DFT results

When the Ti3Mo2Pt (010) surface (Cmmm, #65) (t_film = 6.6 Å) is calculated with r2SCAN, the work function φ is 4.34 eV.
When Mg2Hg4MnZnTe8 (I-42m, #121) is calculated with r2SCAN+rVV10, the largest atomic spin magnetic moment is 4.542 μB.
We ran optB88-vdW on CrMn2Ni (P4/mmm) (remark: doubtful) and found that its net magnetization is 1.05 μ_B/atom.
When As substituting for Se in Mo3VS6Se2 (Imm2) (1 in 4) is calculated with SevenNet-l3i5 (machine-learned potential) (remark: doubtful: it includes the strain energy of another functional's geometry), the substitution energy E_sub is 0.85 eV.
We ran r2SCAN on the V3PO7 (11-20) surface (R3m, #160) (t_film = 8.0 Å) and found that its net magnetization is 0.55 μ_B/atom.
When a Cd dopant on a Ga site (Cd_Ga) in Y3Pd4Ga4 (C2/m, #12) (1 in every 12 substituted) is calculated with PBEsol, the mean density of states in a window of roughly ±0.4 eV centred on E_F is 0.554 states/eV per atom.
We ran HSE06 on a neutral Si vacancy (V_Si) in Zr2CoSi (Pmc21, #26) (pure-element reservoirs, 32-atom supercell) (remark: doubtful: it includes the strain energy of another functional's geometry) and found that its E_f is 3.25 eV.
We ran DD-RSH-CAM on a Se dopant on a Mg site (Se_Mg) in MgSiO3 post-perovskite (1 in every 6 substituted) and found that its theoretical width of the largest electronic gap close to E_F is 5.194 eV and its theoretical E_gap (HOMO-LUMO) is 5.194 eV. Measurements on undoped MgSiO3 (enstatite, Pbca) find a band gap of 8.8 eV (300 K, normal-incidence specular reflectance).
When ordered Sr0.5Ca1.5Al2O5 (P1, #1) is calculated with HSE06, the heat of formation is -3.14 eV per atom.
When the MgSc4PtCu2 (10-10) surface (R-3m, #166) (t_film = 4.0 Å) is calculated with r2SCAN+D3(BJ)-ATM, the work function φ is 3.21 eV.
When a F dopant on an O site (F_O) (6-fold site) in Ca6TaO8 (I4/mmm, #139) (1 in every 16 substituted) is calculated with LDA, the mean density of states in a window of roughly ±0.4 eV centred on E_F is 0.320 states/eV per atom.
We ran HSE06 on a neutral Pd-on-Mg antisite (Pd_Mg) (next to 7 Mg and 7 Pd) in Mg4Pd3 (R-3, #148) (28-atom cell, Mg-rich growth conditions) (remark: doubtful: it includes the strain energy of another functional's geometry) and found that its E_f is 1.88 eV.
When a (11-20) slab of MgZnIn (thickness of about 9 Å, with substitution of the outermost In by Tl) is calculated with r2SCAN, the mean density of states in a window of roughly ±0.2 eV centred on E_F is 0.351 states/eV per atom.
We ran r2SCAN on the RhPdZnAl (110) surface (P4mm, #99) (t_film = 8.5 Å) and found that its mean density of states in a window of roughly ±0.2 eV centred on E_F is 0.333 states/eV per atom.
We ran rVV10 on a neutral N vacancy (Vac_N) (site 1 of 3) in VS2N3Br2 (P-1, #2) (pure-element reservoirs, 32-atom supercell) and found that its E_f is -0.44 eV.
When a neutral Si vacancy (V_Si) (site 2 of 12) in ordered Ge0.25Si0.75 (Pm, #6) (32-atom cell, Ge-rich growth conditions) is calculated with HSE06 (remark: doubtful: it includes the strain energy of another functional's geometry), the E_f is 2.92 eV.